Simulation summary

GeSi2 (I41/amd), neutral Ge vacancy, 30-atom cell, Ge-rich; DFT (PBEsol); defect formation enthalpy ΔH<sub>f</sub> 3.41 eV
Ba2Hf3O8 (C2/m), (110) surface, 5.7 Å film; AM05; E<sub>vac</sub> − E<sub>CBM</sub> 0.99 eV
Ni<sub>13</sub>Ti<sub>3</sub> (P-6m2); DFT (PBEsol); cell parameter a 5.003 Å; unit cell dimension c 8.161 Å
CdI<sub>4</sub>Pb (C2/m), point defect In<sub>Cd</sub>, sublattice concentration 1/6; rVV10 (remark: doubtful); total magnetization of the cell 0.498 Bohr magnetons; highest spin moment of any atom 0.146 Bohr magnetons
AgGaSr<sub>2</sub> (P4/mmm); PET-OMat-S (machine-learned potential); min. optical phonon freq. at Γ (imag. as negative) 74.40 cm^-1
BaCu<sub>2</sub>In (10-10) (P6<sub>3</sub>/mmc), t<sub>film</sub> = 7.8 Å; DFT (PBEsol); calculated band gap 0.00 eV
hexagonal boron nitride, 2D sheet, 2L; r2SCAN+rVV10; E<sub>vac</sub> − E<sub>CBM</sub> 1.01 eV [experiment: BN (cubic, F-43m): electron affinity = -0.3 eV]
YRu2GeSi (I4mm), (100) surface, 6.2 Å film; DFT-LDA; density of states N(E) averaged over approximately E<sub>F</sub> ± 0.2 eV 0.716 states/eV per atom
Cu<sub>4</sub>PbS<sub>8</sub>SnZn<sub>2</sub> (Pm); r2SCAN meta-GGA; mean nearest-neighbour (NN) distance of tin for a coordination number of 4 2.443 Å; mean nearest-neighbour (NN) distance of lead for a coordination number of 4 2.579 Å
Cu<sub>4</sub>HfZn<sub>4</sub> (100) (I4/mmm), t<sub>film</sub> = 16.8 Å; DFT (PBEsol); density of states N(E) averaged over approximately E<sub>F</sub> ± 0.2 eV 0.373 states/eV per atom
Te<sub>6</sub>TiZr<sub>2</sub> (C2/m), 2D sheet, 2L; rMS-RPBEl; electron work function 4.81 eV
Pt4S3Se4Te (Cm), neutral Se vacancy (site 1 of 4), 24-atom cell; rVV10 (remark: doubtful: it relaxed to a cell whose proportions differ from the given one's by over 8%); density of states N(E) averaged over approximately E<sub>F</sub> ± 0.4 eV 0.317 states/eV per atom
As<sub>4</sub>Se<sub>3</sub>TeTi<sub>2</sub>Zr<sub>2</sub> (C2); N12 (remark: doubtful: it includes the strain energy of another functional's geometry); ΔH<sub>f</sub> -0.92 eV/atom
N<sub>7</sub>Nb<sub>2</sub>Ta<sub>5</sub> (P-6m2); DFT (PBEsol); bulk modulus B<sub>0</sub> 355 GPa
BaCuZn<sub>2</sub> (11-20) (R-3m), t<sub>film</sub> = 4.3 Å; DFT (PBEsol); calculated band gap 0.00 eV
ilmenite NiTiO3 (R-3), Zr substituting for Ni, 1 in 8; r2SCAN meta-GGA (remark: not the ground state); total magnetization of the cell 12 Bohr magnetons; highest spin moment of any atom 1.607 Bohr magnetons
B<sub>2</sub>Ca<sub>3</sub>GePd<sub>9</sub> (P-3), point defect Sc<sub>Ca</sub> (12-fold site), sublattice concentration 1/9; PET-OMAD-S (machine-learned potential); substitution energy E<sub>sub</sub> -0.87 eV
CuIn<sub>4</sub>Mg (I4/mcm), point defect Ag<sub>Cu</sub>, sublattice concentration 1/4; PET-OMat-S (machine-learned potential); substitution energy E<sub>sub</sub> -0.13 eV
VW<sub>8</sub> (100) (I4/mmm), t<sub>film</sub> = 18.8 Å; HSE06 hybrid DFT (remark: doubtful: it includes the strain energy of another functional's geometry); surface energy per unit area 4.54 J/m2
Cd<sub>2</sub>HgS<sub>8</sub>Zn<sub>5</sub> (P1), point defect V<sub>Zn</sub><sup>0</sup> (site 1 of 5), 32-atom simulation cell, with respect to the elemental phases; rVV10 (remark: doubtful: it includes the strain energy of another functional's geometry); defect formation enthalpy ΔH<sub>f</sub> 3.76 eV
Sb<sub>3</sub>Se<sub>4</sub> (R-3m), 2D sheet, 1-layer slab; r2SCAN+D3(BJ); density of states N(E) averaged over approximately E<sub>F</sub> ± 0.2 eV 0.385 states/eV per atom
BiNiF6 (R-3); HSE12s (remark: doubtful); spin polarisation near the Fermi level -90.46 %
F<sub>4</sub>GeMg (P1), 2D sheet, 1-layer slab; DFT-LDA; effective mass of electrons 2.11 m_0
InNiPdZn (F-43m); DFT-LDA (remark: doubtful: it includes the strain energy of another functional's geometry); ΔH<sub>f</sub> -0.30 eV/atom
CsF<sub>2</sub> (I4/mmm); DFT-LDA (remark: doubtful: it includes the strain energy of another functional's geometry); ΔH<sub>f</sub> -1.97 eV/atom
AlCu<sub>7</sub> (Fm-3m), point defect Cu<sub>Al</sub><sup>0</sup>, 32-atom supercell; HSE06 hybrid DFT; density of states N(E) averaged over approximately E<sub>F</sub> ± 0.4 eV 0.225 states/eV per atom
RhPtPd2Ga2, (110) film, about 7 Å thick (on the ordered crystal's own axes), with Al for the outermost Ga; DFT (PBEsol); electron work function 4.70 eV
MnN<sub>3</sub>Sr<sub>3</sub> (0001) (P6<sub>3</sub>/m), t<sub>film</sub> = 13.0 Å; PBEsol+DMFT; maximum PM-phase persistent d-shell moment 1.960 Bohr magnetons; largest instantaneous d-electron local moment 2.426 Bohr magnetons
Zr2SbP (P63/mmc), (11-20) surface, 7.6 Å film; HSE06 hybrid DFT (remark: doubtful: it includes the strain energy of another functional's geometry); surface energy per unit area 1.62 J/m2
Cl<sub>3</sub>CoK, (10-10)-cut slab, slab thickness of about 12 Å, indexed in the ordered cell, K atoms nearest the surface replaced with Na; HISS; highest spin moment of any atom 2.698 Bohr magnetons
HfTiSi (P4/nmm), (001) surface, 14.5 Å film; AM05 (remark: doubtful: it includes the strain energy of another functional's geometry); surface energy per unit area 2.16 J/m2
In<sub>3</sub>Rh<sub>2</sub> (0001) (P-3m1), t<sub>film</sub> = 5.5 Å; DFT (PBEsol); calculated band gap 0.00 eV